Simulation summary

[DD-r²SCAN] wurtzite AlN (space group P6₃mc), lithium–germanium complex (Li_Al–Ge_Al), global-minimum configuration found for each charge state (remark: the spin is unsure; its two charges lie on unlike sites or axes; not checked against measurements): E(+/0) - E_VBM = 1.17 eV, pressure coefficient of the energy separation from the VBM up to the (+1/0) level = -8 meV/GPa, d[EC − ε(+1/0)]/dP = 52 meV/GPa
[rev-vdW-DF2//r²SCAN+rVV10] amorphous HfF₄ model, ligand transfer F* + In(CH3)3 → CH3* + InF(CH3)2, which hands CH3 to a top Hf atom (originally bonded to 6 F), surface unit cell of 1.39 nm² (remark: not checked against measurements; one site of one small amorphous model): adsorption energy E_ads prior to reaction, with negative values for exothermic adsorption = -0.96 eV, reaction energy at infinite separation of both reactants and products = 0.97 eV, energy change from the separated reactants to the products as adsorbed, desorption not included = -1.04 eV, E_des(product) = 2.01 eV
[HSE06] HfZrO₄ (space group Pc), substitutional yttrium on the zirconium site (Y_Zr), polar orthorhombic phase, Hf and Zr in alternate (001) planes, charge +1, spin 1, about C1 symmetry, nucleus: Zr with 7 O at 2.08 to 2.19 Å, 2.13 Å from the atom with the most spin (remark: a lower, rearranged state exists; the isotropic part lacks core polarization): ⁹¹Zr anisotropic hyperfine coupling constant b (A∥ = a + 2b) = -0.34 MHz
[HSE06-D3(BJ)//r²SCAN+rVV10 with a CCSD(T) cluster correction] amorphous SiO₂ with an areal fluorine density of 4.1 atoms/nm², etch step (*O)3SiF + HF(g) → (*O)2SiF2 + *OH (HF breaking the Si-O back bond), attack on the 1.64 Å bond of the Si with pre-reaction bonds to F (1.56 Å) and O (1.61, 1.62, 1.64 Å), in a cell of 1.45 nm² (remark: r2SCAN+rVV10 missed its lab check on barriers; one patch of a glass that a learned potential made; one site of one small amorphous model; the surface is metastable, as it has a lower form): Ea (from the adsorbed state) = 1.40 eV, E(TS) − E(separated reactants) = 1.16 eV, ΔE‡_rev = 2.34 eV, Ea,overall (largest value of later-state energy minus earlier-state energy) = 1.40 eV
[ωB97X-D3(BJ)] transition state of the gas-phase abstraction Cu(P(CH3)3)(acac) + CH3 → Cu(P(CH2)(CH3)2)(acac) + CH4, doublet path; acac: acetylacetonate: absolute frequency of the imaginary mode = 1852 cm⁻¹, sum of Hirshfeld charges on the atoms of the first reactant = -0.01 e, integrated spin density on the atoms of reactant 1 = 0.50
[PBE0-D3(BJ)/SMD//B3LYP-D4] Si–H bond cleavage in SiH₂(OH)-H by HF₂⁻ in aqueous solution, explicit solvation by 3 further H2O, 1 mol dm⁻³ etchant, by an associative mechanism (remark: this method missed its lab check): Gibbs free energy of the reactant complex relative to the separated reactants at 25 °C = 16.8 kJ mol⁻¹, free energy of the Si–F bond-forming transition state TS1 relative to the isolated reactants at 25 °C = 42.8 kJ mol⁻¹, ΔGIM relative to the sum of the isolated reactants (adduct intermediate, T = 25 °C) = 29.2 kJ mol⁻¹, free energy of the Si–H cleavage/H-transfer transition state TS2 at 25 °C relative to the reactants at infinite separation = 50.3 kJ mol⁻¹, Gibbs free energy change from the separated reactants to the product complex at 25 °C = -76.6 kJ mol⁻¹
[PBEsol] bixbyite Y₂O₃, migration of the tantalum interstitial, path: the lowest for long-range travel, charge +2 (remark: a change of spin could lower the barrier; the supercell may bias an open shell's anisotropy; not checked against measurements): lowest principal value of the migration dipole tensor, P_saddle − ⟨P_ground⟩ with the ground state averaged over its orientations (positive when it dilates the lattice) = -11.5 eV, intermediate principal value of the saddle-point elastic dipole tensor relative to the orientation-averaged ground state (positive = expansive) = 0.1 eV, highest principal value of the activation elastic dipole tensor (saddle point minus orientation-averaged ground state, positive for expansion) = 13.3 eV
[r²SCAN+rVV10] amorphous HfO2 with 6.7 OH per nm², band of the bend of OH bonded to two Hf (mixed with the Hf-O stretch of OH bonded to two Hf; the 5th highest in wavenumber of 5 such; 5 modes per cell) at the reacting site after the step O-H* + O-HfCl3* → (O)2HfCl2* + HCl (earlier: HfCl4 binds at O-H and loses Cl as HCl), 1.2 nm² cell (remark: such values missed their lab check in r2SCAN+rVV10; one small patch, and a learned potential made the glass; the product may have lower forms): minimum harmonic wavenumber among the band's modes = 526 cm⁻¹, highest harmonic frequency in the band = 625 cm⁻¹, harmonic vibrational wavenumber for light polarised along the surface normal = 610 cm⁻¹
[r²SCAN+rVV10] B1 PbSe, substitutional sulfur on the selenium site (S_Se): net atomic charge of S from Bader analysis, defect charge state 0 = -1.05 e
[CCSD(T)//ωB97X-D3(BJ)] metathesis reaction TiF₄ + In(CH₃)₃ → Ti(CH₃)F₃ + In(CH₃)₂F in the gas phase (remark: not checked against measurements; the saddle lies below the separated products; a lower saddle may exist; its basis overbinds saddles with such heavy atoms, so the barrier is probably too low): activation enthalpy at 298 K relative to the separated reactants on the singlet surface = -15.0 kJ mol⁻¹
[r²SCAN-D4//ωB97X-D3(BJ)] the gas-phase dissociative ionization e⁻ + Zr(NHtBu)(OMe)3 → Zr(OMe)3⁺ + NHtBu + 2 e⁻ (remark: not checked against measurements): thermochemical threshold at 0 K = 9.63 eV
[HSE06 on r²SCAN+rVV10 geometries] Sc,Cl-codoped t-ZrO₂ (P42/nmc) with 6.25% Sc on the cation sublattice and 3.12% Cl on the anion sublattice, unstressed, disorder represented by a single Zr₃₀Sc₂O₆₂Cl₂ quasirandom cell (remark: the same calculation in r2SCAN+rVV10 missed its lab check; the tetragonal cell is distorted, and is tetragonal only on average): energy relative to the polar orthorhombic Pca2_1 phase = 29.7 meV per formula unit
[r²SCAN ΔSCF on r²SCAN+rVV10 geometries] Si(100)-(2×1):Cl with Cl–Si–Si–Cl dimers, Hf atom (in C13H17HfO; bonded to O and 10 C, and to Cl of the surface) of reacted Hf(MeCp)2Me(OMe) (split into C13H17ClHfO (with Cl from the slab, with no bond to the surface) and CH3 (on Si)), adsorption density 0.42 nm⁻² (remark: not checked against measurements; other products may be lower; less sure for a transition metal in a compound): core-level Hf 4f7/2 binding-energy shift (relative to Hf bonded to O and 11 C in gaseous Hf(MeCp)2Me(OMe)) = 0.17 eV, initial-state part of the Hf 4f7/2 shift (relative to Hf bonded to O and 11 C in gaseous Hf(MeCp)2Me(OMe)) = 1.02 eV, final-state (screening) part of the Hf 4f7/2 shift (relative to Hf bonded to O and 11 C in gaseous Hf(MeCp)2Me(OMe)) = -0.85 eV
[PBEsol] bare Ru(0001), band of the symmetric C-H stretch of CH3 bonded to Si (one mode per cell) at the reacting site after the step SiHMe3 → SiMe3* + H*, 1.0 nm² cell (remark: not checked against measurements; the product may have lower forms): infrared intensity per cell for polarization perpendicular to the surface = 6.5 km/mol
[r²SCAN-D4//ωB97X-D3(BJ)] encounter complex in the gas-phase protolytic reaction of Ti(NH₂)₂F₂ with NH₃ yielding Ti(NH₂)₃F and HF, singlet spin state (remark: not checked against measurements): 298 K enthalpy referenced to the isolated reactants = -51.8 kJ mol⁻¹
[ωB97M-V/SMD//B3LYP-D4 with no outer waters] reaction [MoO(OH)₃(H₂O)] + C₅H₈O₂ ⇌ [MoO(C₅H₇O₂)(OH)₂(H₂O)] + H₂O in aqueous solution, ligand, in any protonation state: acetylacetonate (remark: not checked against measurements, and ωB97M-V/SMD's mean absolute error on binding constants is 9.3 log units): log_10 K (25 °C) = 4.5, standard reaction Gibbs energy at 25 °C = -25.8 kJ mol⁻¹
[LAK on r²SCAN geometries] InAlP₂ (space group P-4m2) with 12.5% of the In atoms replaced by Sn (1.4×10²¹ cm⁻³), ordered-alloy model without spin-orbit coupling, periodic arrangement of neutral dopant atoms, undoped bulk r2SCAN cell dimensions (remark: the same calculation in HSE06 missed its lab check; its carriers are neither clearly free nor bound): calculated change in Eg with doping (host-like valence edge to host-like conduction edge) = -0.051 eV
[RPBE] Ge at the Mo(110)/β-Si₃N₄(0001) coincidence interface, area per solute 1.05 nm², supercell with 15:2 surface cells, rotation angle 19.5°, in-plane strains in Si₃N₄ of 3.6% and 1.5% (remark: the same calculation in r2SCAN missed its lab check; an idealized interface, with no sites tried inside the Si3N4; the fracture surfaces are metastable): solute-induced change in the work of separation per solute atom in the Rice-Wang model, solute on the Mo side after fracture (negative = embrittling) = -0.73 eV
[RPBE//rev-vdW-DF2] CH₃CH(CH₃)NH₂* → CH₃CH(CH₃)NH* + H* on η2-CuAl(001) (Al/Cu-terminated, axis convention b < c < a): ETS − EIS, with the adsorbed reactant as initial state = 1.08 eV, transition-state energy referenced to the vapour-phase reactant = 0.38 eV
[DD-PBE0] substitutional Cl at the O site in a-InGaZnO with In:Ga:Zn = 2:3:1, where the removed O had bonds to Ga (1.86 Å), Zn (2.05 Å) and In (2.10 and 2.30 Å) (remark: a learned potential made the glass; not checked against measurements; one site in one model): Fermi level, counted upwards from the conduction band minimum, at which the ion takes two electrons and parts into a neutral O vacancy and a distant ion (charge +1) = -0.21 eV
[HSE06 on r²SCAN geometries] amorphous InGaZnO4 (cooled at 270 K/ps), H atom (of a hydroxyl; nearest O at 1.005 and 1.62 Å; its O has Zn at 2.04 Å (which has 4 O), In at 2.15 Å (5 O), In at 2.28 Å (4 O)) at interstitial H (charge -1; as a hydroxyl; nearest metals In at 2.4 Å, In at 2.6 Å, Zn at 2.6 Å, Zn at 2.8 Å and Ga at 2.9 Å) (remark: such values missed their lab check, which had only other elements; a learned potential made the glass; it may ionize in a larger cell; metals trap two of the electrons, and in HSE06 such forms are almost never as stable as charge +1; includes a lasting rearrangement of the glass): ²H C_Q = 0.183 MHz, asymmetry parameter η of the electric field gradient tensor = 0.08
[PBEsol on rescaled r²SCAN geometries] Mo₂C (space group Pbcn), migration of the boron interstitial (remark: not checked against measurements): Em in the (010) plane (w/o ZPE) = 2.63 eV, activation energy for migration in the (010) plane including r2SCAN zero-point energy = 2.62 eV
[r2SCAN] an extra Mg atom in hydrogenated amorphous silicon carbonitride (SiCN:H) with 21% H, Fermi level at mid-gap (remark: not checked against measurements; the glass is a bond-switching model; no lower charge was tried; the guest binds to a flaw of the glass in some cells): equilibrium charge state = 0.00 e
[r²SCAN+rVV10] adsorbed tantalum cluster of 2 atoms on single-layer MoTe₂, putative global minimum, unreacted with the surface (remark: this method missed its lab check): E_f/atom, referenced to the bulk metal = 4.77 eV, average binding energy per atom of the supported cluster, free-atom reference (positive = bound) = 3.53 eV